Simulation summary

[ωB97M-V without VV10//ωB97X-D3(BJ)] gaseous TeO2Br2, name: dibromodioxotellurium: μ = 3.12 D
[optB88-vdW//rev-vdW-DF2] *BHN(CH3)2 → *BN(CH3)2 + *H over Mo(321) (remark: not checked against measurements): energy of reaction with all species adsorbed separately = -0.40 eV
[DFT (LDA)] TiO2:Y,Cl (rutile, 1 Y_Ti + 1 Cl_O in 8 f.u.), lowest in energy of the arrangements tried, relaxed to σij = 0, Cm space group, indexed on the ideal rutile cell with a ≤ b (remark: not checked against measurements; the cell is polar, so this may be a frozen ferroelectric's response; undoped rutile TiO2 comes out much too soft; includes local shifts around the defects): polarization P from ionic displacements and formal charges = 18.2 μC cm⁻²
[ωB97M-V/C-PCM//B3LYP-D4] the aqueous cleavage of the B-N bond of B(OH)2-NHBH2 (a cluster model of boron nitride) by F⁻, 3 further explicit waters, etchant at 1 mol/L, associative path (remark: this method missed its lab check): effective activation Gibbs energy at 25 °C (maximum rise above the lowest preceding minimum, reactants included) = 111.9 kJ/mol, log10 of the per-bond transition state theory rate in s⁻¹ at 25 °C in 1 M etchant = -6.8
[PBE0-D3(BJ)/SMD//B3LYP-D4 with no outer waters] aqueous conversion of [Sn(OH)4(H2O)2] (distorted octahedral, singlet) to [Sn(OH)4] (tetrahedral, singlet), water in the balanced reaction taken as liquid (remark: not checked against measurements): ΔG° at 25 °C = 5.6 kJ/mol
[B2GP-PLYP-D3(BJ)//ωB97X-D3(BJ)] I-loss channel forming SiF3⁻ in DEA to gaseous SiF3I (remark: not checked against measurements): thermochemical threshold at 0 K = 1.03 eV
[transition-state theory on ωB97M-V//r²SCAN+rVV10 with a CCSD(T) cluster correction] α-cristobalite SiO2(101) with 4.9 single silanols per nm², reaction O-SiH2(NEt2)* + H2O + H2O → O-SiH2(OH)* + HNEt2 + H2O (co-reactant's ligand exchange; following O-H* + SiH2(NEt2)2 → O-SiH2(NEt2)* + HNEt2; the grafted Si is bonded to one O of the surface), 1.63 nm² cell (remark: r2SCAN+rVV10 missed its lab check on barriers; a higher saddle may lie on the way): log10 k (s⁻¹) for barrier crossing from the adsorbed state, 100 °C = -3.1, log10 k (s⁻¹) for barrier crossing from the adsorbed state, 200 °C = -0.2, log10 k (s⁻¹) for barrier crossing from the adsorbed state, 300 °C = 1.7, log10 k (s⁻¹) for barrier crossing from the adsorbed state, 400 °C = 3.1
[scalar-relativistic MP2] Se–Se pair (neutral atoms, isolated), lowest-lying state found, central collision (b = 0), energy in the centre-of-mass frame (remark: not checked against measurements): distance of closest approach at 1 eV = 1.712 angstrom, distance of closest approach at 3 eV = 1.654 angstrom, distance of closest approach at 10 eV = 1.521 angstrom, distance of closest approach at 30 eV = 1.329 angstrom, distance of closest approach at 100 eV = 1.064 angstrom, distance of closest approach at 300 eV = 0.823 angstrom
[spin-polarized r²SCAN+rVV10 on geometries relaxed without spin] a shorted capacitor of wurtzite ZnO (0001) between Pt(111) electrodes, 8 cation planes thick, fcc Pt strained to fit the film, abrupt single-domain model (remark: the same calculation in r2SCAN+rVV10 missed its lab check; carriers spilled into the film in r2SCAN+rVV10, so barriers and fields reflect a pinned band edge, not the interface; includes any change in the interface's bonding): ferroelectric modulation of the electron barrier height (polarisation away from minus towards the electrode) = -0.64 eV
[hybrid DFT (HSE06)] near-interface Ge dangling bond (back bonds: 2 Ge, 1 O) in Al2O3 on Ge(001), 0.8 Å into the Ge from interface 1, the upper (001) face of Ge against Al2O3, Fermi level at the VBM of Ge, against H2 molecules (remark: one site in one model; not checked against measurements): E^f (q = +1), H-passivated site as reference = 1.19 eV, E^f (q = 0), H-passivated site as reference = 0.83 eV, E^f (q = -1), H-passivated site as reference = 0.93 eV
[r²SCAN+rVV10] freestanding (110)-oriented Hf0.5Zr0.5O2 thin film 8 cation layers thick, cut from the ferroelectric orthorhombic Pca2_1 phase, P ∥ c, alternating Hf/Zr planes, 3 NH3(ads)/37 Å² on each face (remark: not checked against measurements): cation-plane spacing d(1–2), numbered from the outermost plane, mean of top and bottom = 1.488 angstrom, cation-plane spacing d(2–3), numbered from the outermost plane, mean of top and bottom = 2.099 angstrom, cation-plane spacing d(3–4), numbered from the outermost plane, mean of top and bottom = 1.555 angstrom, cation-plane spacing d(4–5), numbered from the outermost plane, mean of top and bottom = 2.074 angstrom
[DFT (r2SCAN)] silicon (space group Fd-3m), ordered substitutional alloy with O occupying 1/16 of the Si sites, Si15O, Imm2, net charge 0, shear plane (111), shear direction [11-2], other σij = 0 (remark: not checked against measurements; the cell distorts with no load, and only one orientation of that was followed; earlier instabilities weren't tested): theoretical strength in shear τth (first local maximum of the Cauchy stress) = 7.56 GPa, critical engineering shear strain at the stress peak = 31.5 %, change in ideal shear strength relative to the pure host = -20.1 %
[PBE0-D3(BJ)//ωB97X-D3(BJ)] the gas-phase ion-pair formation e⁻ + B(vinyl)Cl2 → B(vinyl)Cl⁺ + Cl⁻ + e⁻ (remark: not checked against measurements): thermochemical threshold at 0 K = 8.36 eV
[ωB97M-V/C-PCM//B3LYP-D4] cleavage of the Ge–Si bond by aqueous F⁻ in the GeH(OH)2-SiH3 cluster model of SiGe, plus 3 explicit H2O, etchant conc. 1 M, proceeding associatively (remark: this method missed its lab check): complexation free energy at 25 °C (reactant complex minus separated reactants) = 18.6 kJ/mol, ΔG of TS1 for Ge-F bond formation at 25 °C with respect to the separate reactants = 37.1 kJ/mol, free-energy difference at 25 °C (first intermediate, an adduct, minus separated reactants) = 24.2 kJ/mol, ΔG‡(TS2) with respect to the separated reactants for Ge–Si bond scission at 25 °C = 119.0 kJ/mol, Gibbs free energy of the second intermediate (bond cleaved, new group on the central atom) relative to the separated reactants at 25 °C = 113.7 kJ/mol, G(TS3, H transfer) − G(isolated reactants) at 25 °C = 121.0 kJ/mol
[DFT (PBEsol)] tetragonal P42/nmc phase of HfO2 with 3.12% of the O sublattice left vacant without charge compensation, lattice-matched to the (111) plane of the polar phase at +2% biaxial strain, in its own lowest-energy orientation, Hf32O62 supercell (remark: not checked against measurements; the tetragonal cell is distorted, and is tetragonal only on average): calculated electronic band gap (counting any defect levels) = 1.18 eV
[B3LYP-D4/C-PCM] first intermediate in the aqueous cleavage of the Ge-O bond of Ge(OH)3-OSi(OH)3 (a cluster model of SiGe's oxide) by HF with H3O⁺, 3 further explicit waters, etchant at 1 mol/L, its parts already together, associative path; at this point: adduct: interatomic distance r(Ge-O) for the bond to the departing group = 1.896 angstrom, internuclear separation R(Ge–F) of the new bond = 1.865 angstrom, entering group–reaction centre–leaving group bond angle = 178 deg
[r²SCAN+rVV10] glassy Al2O3, reaction Al-O + HF → Al-F + H-O of one molecule with one Al-O bond, transition state at one 1.85 Å bond chosen for its low TS energy, attacked Al coordinated by 5 O, leaving O by 3 Al at 92° and 145° to that bond (remark: a learned potential made the glass; the attacked bond doesn't fully break): partial charge of the attacked aluminum from Bader analysis = 2.51 e, Bader effective charge of the departing O atom = -1.59 e, Bader effective charge of the F atom originating from the molecule = -0.83 e, atoms-in-molecules (AIM) net charge of the transferred hydrogen = 0.67 e
[LAK on r²SCAN geometries] amorphous In-Zn mixed oxide with a molar In-to-Zn ratio of 2:1, O atom (bonded to 3 In; 2.91 Å from the defect) at an O vacancy (charge 0; the missing O was bonded to 3 In; nearest metals In at 1.7 Å, In at 1.8 Å, In at 2.8 Å, In at 3.3 Å and In at 3.7 Å) (remark: such values missed their lab check; a learned potential made the glass): nuclear quadrupole coupling constant C_Q of ¹⁷O = 2.40 MHz
[rev-vdW-DF2] Mo substituting for S beside an empty S site in the other S sublayer of an unsupported 2H-MoS2 monolayer: equilibrium charge state at midgap = 0.00 e
[binary-encounter-Bethe (BEB) theory on Hartree-Fock orbitals with an ωB97M-V threshold] gaseous FeCpH, name: (cyclopentadienyl)hydridoiron (remark: not checked against measurements; Hartree-Fock's electronic state may differ from DFT's): Maxwellian electron-impact ionization rate coefficient at Te = 2 eV = 6.4e-16 m³/s, Maxwellian electron-impact ionization rate coefficient at Te = 3 eV = 4.1e-15 m³/s, Maxwellian electron-impact ionization rate coefficient at Te = 5 eV = 2.2e-14 m³/s, Maxwellian electron-impact ionization rate coefficient at Te = 10 eV = 1e-13 m³/s
[r²SCAN+rVV10] wz-GaN with Sc on 16.7% of all cation sites, ordered into alternate cation layers along c, no applied stress or strain, Ga40Sc8N48 cell, mono-domain (remark: not checked against measurements): second-order elastic constant C11 = 320 GPa, second-order elastic constant C12 = 137 GPa, second-order elastic constant C13 = 114 GPa, second-order elastic constant C33 = 322 GPa, second-order elastic constant C44 = 81 GPa
[PBE0-D3(BJ)//ωB97X-D3(BJ)] gas-phase W(CF3)F5 fragmenting into W(CF3)F4 and atomic fluorine (remark: not checked against measurements): bond cleavage energy at 0 K = 4.33 eV
[PBE0-D3(BJ)//ωB97X-D3(BJ)] gaseous CF3SH, name: trifluoromethanethiol: IP_vert = 10.83 eV, adiabatic ionization energy = 10.50 eV
[harmonic transition-state theory on optB88-vdW//rev-vdW-DF2] *SiHCH3 → *SiCH3 + *H over Cu(111) (remark: the same calculation in rev-vdW-DF2 missed its lab check on barriers): log10 of the forward rate constant in s⁻¹ at 200 °C = 11.2, log10 of the forward rate constant in s⁻¹ at 300 °C = 11.6, log10 of the forward rate constant in s⁻¹ at 400 °C = 11.8, log10 of the reverse rate coefficient in s⁻¹ per surface site at 300 °C, for unit coverages of the reacting species = 10.7